r2SCAN meta-GGA gives Ba3Hf2TiO9 (space group P-3m1) a Ti–O nearest-neighbor distance of 1.99 Å, a Hf–O nearest-neighbor distance of 2.08 Å and a Ba–O nearest-neighbor distance of 2.89 Å.
r²SCAN+U+rVV10 predicts that NaFe2I8 (space group C2/m) has a Fe–I nearest-neighbor distance of 2.55 Å and a Na–I nearest-neighbor distance of 3.12 Å.